Calculations on SrMg9Pd3 (C2/m) with DFT-r2SCAN yield an enthalpy of formation of -0.4 eV/atom.
With DFT-r2SCAN, we obtain for AgPt₂O₆ (P4₂/mnm) an enthalpy of formation of -0.3 eV/atom.
Calculations on ZrPtAu (I4mm) with DFT-r2SCAN yield an enthalpy of formation of -1.0 eV/atom.
Calculations on CoIr₂ (Immm) with DFT-r2SCAN yield an enthalpy of formation of 0.0 eV/atom.